{"formula": "orthorhombic FeOF (iron oxyfluoride)", "sg": "Pmn2_1", "lab value": "FeOF (P42/mnm): ordered moment 4.8 μB (for Fe, 4.2 K)", "xc": "PBEsol+U", "maximum atom-resolved spin moment [Bohr magnetons]": 4.224}
{"formula": "hexagonal Pd6ZnBBi", "sg": "P-6", "xc": "r2SCAN meta-GGA", "crystal density [g/cc]": 11.32, "average nearest-neighbor distance [Å]": 2.436, "cell parameter a [Å]": 7.095, "unit cell dimension c [Å]": 3.108, "average distance from the Zn site to its 11 nearest neighbors [Å]": 2.729}